First-principles data

When an N atom (in C6H6N; bonded to H and C, and to C of the surface; accepting an H bond from O, donating an H bond to O) of reacted aniline (split into C7H9N (with CH3 from the slab, with no bond to the surface) and H (on O)) on OCH3-functionalized α-cristobalite SiO2(101) (4.9 groups/nm²) (coverage 0.61 × 10¹⁴ cm⁻²) is calculated with r²SCAN+rVV10 (remark: other products may be lower), the r(N-H) is 1.02 Å, the r(N-C) is 1.40 Å, the r(N_ads–C_surf) is 1.46 Å, the H-to-acceptor distance in the hydrogen bond received from oxygen is 1.75 Å, the r(H···O) as hydrogen-bond donor is 1.98 Å and the vertical offset Δz from the highest non-H atom of the pre-adsorption surface is 0.5 Å.
We ran DFT (r2SCAN) on a C dangling bond (backed by three Si) with added OH near the interface of Al2O3 on 4H-SiC(0001) (in the 4H-SiC, 1.0 Å away from interface 2 with Al2O3, C face (000-1)) (remark: one site in one model; one charge is only metastable; a lower structure may be missing; includes a wider rearrangement of the stack; involves a charge that breaks a bond of the interface's own; the carrier is trapped on other atoms nearby; its depth differs with its charge; the same calculation in HSE06 missed its lab check) and found that its (-1/-2) charge transition level above the VBM of 4H-SiC is -0.23 eV.
When CH3O on CH2CHCH2/Ir(111) at a precoverage of 2.9 CH2CHCH2/nm² (1.03 nm² of surface per periodic cell) is calculated with rev-vdW-DF2 (remark: this method missed its lab check on clean surfaces), the formation energy referenced to gas-phase CH4, H2O and H2 is 1.09 eV and the ΔE_ads relative to the clean surface (positive = weaker adsorption) is -0.04 eV.
When the reaction C2H2* → 2 CH* on Si-terminated Mo3Si(110) precovered with 11.8 N per nm² (1.35 nm² of surface per periodic cell) is calculated with RPBE//rev-vdW-DF2 (remark: not checked against measurements; the surface itself rearranges; the layer rearranges into a higher form than its reference, and a lower one may exist; the layer has a lower arrangement that the search missed; may include a further rebuilding of the surface), the reaction energy for separately adsorbed reactants and products is -0.91 eV.
When nitrogen vacancy (V_N) close to the interface between amorphous Al2O3 and amorphous Si3N4 (z = 4.1 Å into a-Si3N4 (z = 0 at interface 2), bonding neighbors: 2 Si) is calculated with DFT (r2SCAN) (remark: one site in one model; its rebonding leaves an atom further out short of a bond; the same calculation in HSE06 missed its lab check), the effective correlation energy U for defect charge q = +1 is 2.52 eV.
When an ordered monolayer of the phosphonic acid C6H2F5O3P (R-PO(OH)2 → RPO3H* + H*, R = pentafluorophenyl, H* on a surface anion) on bare monoclinic HfO2(001) is calculated with rev-vdW-DF2 (remark: not checked against measurements; the surface may rebuild to a lower form; a small difference, which magnifies errors; at one density or more, protons moved, so the layer isn't quite the equation's product; at one density or more, includes a rearrangement of the surface; at one density or more, the reference surface relaxed to a lower form), the reaction energy ΔE_r per molecule inserted into the monolayer (from 1.90 to 2.53 molecules/nm², negative if downhill) is -3.1 eV.
We ran ωB97X-D3(BJ) on the transition state of the gas-phase silylation SiBr4 + Si2Cl6 → SiBr3SiCl3 + SiBrCl3 (singlet path) and found that its d(Si–Br) of the forming bond is 2.33 Å and its BO_Mayer(Si–Br) of the forming bond is 0.82.
When the Mo_In-Ga_In associate in c-In2O3 (charge +2, spin 1/2, on the In site with 6 O at a mean 2.19 Å and the In site with 6 O at a mean 2.19 Å, about C1 symmetry, nucleus: In with 6 O at 2.11 to 2.30 Å, 3.37 Å from the atom with the most spin) is calculated with hybrid DFT (HSE06), the ¹¹⁵In nuclear quadrupole coupling constant is 173 MHz, the asymmetry of the EFG tensor is 0.64, the atomic spin population (Voronoi partitioning) is 0.010 electrons, the integrated s spin density inside the atomic PAW sphere is 0.007 electrons, the spin-up minus spin-down p occupation in the atom's PAW sphere is 0.004 electrons and the N_d↑ − N_d↓ in the atom's PAW sphere is 0.001 electrons.
When Ge diffusion by exchange with a vacancy in cubic IrAl (space group Pm-3m, #221) (substituting for Al, as a complex with a vacant Al site) is calculated with PBEsol on r²SCAN geometries (remark: not checked against measurements), the E_b(solute–vacancy), with E_b > 0 for attraction is 0.39 eV.
When the elementary step AlI3* → AlI2* + I* on the Al/Cu-terminated θ-CuAl2(101) surface is calculated with rev-vdW-DF2 (remark: this method puts whole depositions too far uphill), the reaction energy for separately adsorbed reactants and products is -0.10 eV.
We ran TASK on r²SCAN geometries on Cl-doped CdTe (F-43m, 2.3×10²⁰ cm⁻³, 1.56% of Te sites substituted) (periodically arranged neutral impurities, cell dimensions from r2SCAN+rVV10 for the undoped crystal, no spin-orbit interaction) (remark: not checked against measurements) and found that its ε_F − ε_c for the undoped host with a jellium background at matched electron concentration is 0.665 eV.
We ran PBEsol + non-self-consistent spin-orbit coupling on rescaled r²SCAN geometries on a free-standing 1.08 nm thick (100) film of PtAl2 (space group Fm-3m) (7 atomic layers, both faces Al-terminated, 300 K, current along [001]) (remark: not checked against measurements) and found that its ballistic conductance normalised to width is 7.36 G₀/nm, its ballistic Landauer conductance per cross-sectional area G/A is 0.528 ×10¹⁵ S/m², its ratio of ballistic conductance per cross-sectional area to that of the bulk is 0.607 and its conductivity normalised by its bulk value at the same constant τ is 0.433.
We ran r²SCAN+rVV10 on the removal of one surface atom as SiCl4(g) on Si(110), with one H on each top Si atom, after adsorbing 3.2 HCl per nm² (1.25 nm² cell) (remark: not checked against measurements; a rebuilt layer, which a real surface needn't reach; an upper bound) and found that its removal energy at the easiest site found, with any ligands taken from the surface is 0.30 eV.
When the Σ3 (110) twist grain boundary in fcc Au is calculated with DFT (r2SCAN) (remark: not checked against measurements), the ideal fracture energy referenced to plain, relaxed crystal surfaces is 1.91 J m⁻² and the bulk W_sep on the GB planes is 2.20 J m⁻².
We ran PBEsol on HSE06 geometries on the Va_O-Al_Ge associate in quartz-type GeO2 (charge 0, spin 1/2, about C1 symmetry, nucleus: O with 2 Ge at 1.74 to 1.75 Å, 3.32 Å from the atom with the most spin) and found that its ¹⁷O hyperfine coupling (A_xx + A_yy + A_zz)/3 is -8.13 MHz, its uniaxial hyperfine constant b of the oxygen-17 nucleus (A∥ = a + 2b) is -0.87 MHz, its ¹⁷O quadrupolar coupling constant C_Q is -7.25 MHz and its atomic spin population (Voronoi partitioning) is 0.013 electrons.
When the Sn_Zn-Cu_Zn associate in wurtzite ZnO (most stable configuration of each charge state) is calculated with DD-r²SCAN (remark: not checked against measurements), the Ω_rel for q = +2 with E_F at the valence-band maximum is 11.6 Å³, the relaxation volume ΔV_rel of the +2 charge state, Fermi energy at the conduction band edge is 16.5 Å³, the biaxial strain coefficient of the formation energy ((001) plane, tensile strain positive) in charge state +2, Fermi energy at the valence-band maximum is -148 meV/%, the rate of change of the formation energy with uniaxial-stress tensile strain along [100], q = +2, Fermi energy at the valence band edge, lowest value over orientations is -47 meV/% and the strain coefficient of the formation energy (tension positive) for uniaxial loading along [100] with free lateral relaxation, most positive over orientations, charge +2, Fermi level at E_V is -29 meV/%.
We ran harmonic transition-state theory on r²SCAN+rVV10//rev-vdW-DF2 on the reaction Ni(CH2CHCH2)2* → Ni(CH2CHCH2)* + CH2CHCH2* on Si-terminated NiSi2(111) precovered with 7.8 Cl per nm² (1.15 nm² cell) (remark: the same calculation in rev-vdW-DF2 missed its lab check on clean surfaces' barriers; it may split as it lands; the surface itself rearranges; the layer rearranges into a higher form than its reference, and a lower one may exist; may be too fast, as any rise to the separated fragments isn't counted) and found that its log10 of the forward rate constant in s⁻¹ at 200 °C is -0.2, its log10 of the forward rate constant in s⁻¹ at 300 °C is 1.8 and its log10 of the forward rate constant in s⁻¹ at 400 °C is 3.1.
When the reaction Ni(CH2CHCH2)(Cp)* → Ni(CH2CCH2)(Cp)* + H* on Ni-terminated δ-Ni2Si(100) (axes b < a < c) precovered with 4.8 I per nm² (1.05 nm² of surface per periodic cell) is calculated with r²SCAN+rVV10//rev-vdW-DF2 (remark: the same calculation in rev-vdW-DF2 missed its lab check on clean surfaces' barriers; the barrier may be too high, as the path starts above the reactants' lowest state; the layer rearranges into a higher form than its reference, and a lower one may exist; a lower path may have been missed; any barrier to entering the layer is left out), the transition-state energy relative to the gas-phase reactant is 0.19 eV.
When a loss peak (mostly the O-H stretch of weakly hydrogen-bonded OH bonded to Al) in the infrared difference spectrum (after less before, reacting groups only, field normal to the surface, 20 cm-1 line width) of the step O-H* + Hf(NMe2)4 → O-Hf(NMe2)3* + HNMe2 on AlN(10-10) slab with a single H adsorbed on every top-layer N and a single OH on every top-layer Al (cell covering 0.9 square nanometres) is calculated with r²SCAN+rVV10 (remark: not checked against measurements; noisy force constants; the product may have lower forms), the per-cell reduction in infrared intensity I_IR, from peak height as a single-line equivalent is 42 km/mol.
We ran HSE06 at r²SCAN's lattice on the N_P-Mg_Ga associate in 3C-GaP (charge -1, C3v symmetry, local vibrational mode: the 2nd highest of 3, mainly a stretch of Mg-N) and found that its harmonic vibrational frequency (64-site supercell, single k-point) is 503 1/cm.
We ran DFT (PBEsol) on rutile TiO2 with 1 Gd for Ti and 1 Ta for Ti in 16 formula units (lowest arrangement found, stress-free, space group Cm, the ideal rutile cell's axes a ≤ b, single domain at 0 K and fixed strain) (remark: the same calculation in r2SCAN+rVV10 missed its lab check; the rutile cell can't hold a distortion that may lower it; functionals disagree on how polar it is; the cell is polar, so this may be a frozen ferroelectric's response; undoped rutile TiO2 comes out much too soft) and found that its smallest eigenvalue of the static dielectric tensor is 152, its second-largest eigenvalue of the total (electronic + ionic) dielectric tensor is 206 and its static relative permittivity ε_r (maximum principal value) is 307.
We ran PBEsol on HSE06 geometries on Ag_Ga in cubic GaAs (charge -1, spin 1/2, about C1 symmetry, nucleus: As with 3 Ga at 2.40 to 2.44 Å and 1 Ag at 2.51 Å, 4.06 Å from the atom with the most spin) (remark: sensitive to the k-mesh; the isotropic part lacks core polarization; in a test radical the isotropic part was over 25% off the all-electron value) and found that its ⁷⁵As isotropic hfcc is 35.3 MHz and its ⁷⁵As dipolar hyperfine coupling A_dip (A∥ = A_iso + 2A_dip) is 27.1 MHz.
We ran PBE0-D3(BJ)/SMD//B3LYP-D4 on the oxidative attack of CH3C(O)OOH on the Si–H bond of the SiGeSn model cluster Si(SiH3)(SnH3)(OH)-H in aqueous solution (with 3 extra water molecules treated explicitly, 1 mol L⁻¹ etchant, oxidation via a multistep mechanism) (remark: this method missed its lab check) and found that its Δ‡G at 25 °C (greatest increase from the reactants or any preceding local minimum) is 81.7 kJ mol⁻¹ and its log10 of the per-bond transition state theory rate in s⁻¹ at 25 °C in 1 M etchant is -1.5.
We ran rev-vdW-DF2//r²SCAN+rVV10 on the ligand transfer F* + HCl → Cl* + HF, which hands Cl to a top Al atom (originally bonded to 6 F) on sixfold-coordinated site on the α-AlF3 (01-12) surface (simulation cell with a 1.92 nm² cross-section parallel to the surface) (remark: r2SCAN+rVV10 missed its lab check on barriers; a higher saddle may lie on the way; a lower path may exist; a more strongly bound state lies off this path; the barrier may be largely the molecule's release from another site; the saddle may be that of another motion) and found that its overall barrier including desorption (largest rise from any state to a later one) is 1.29 eV.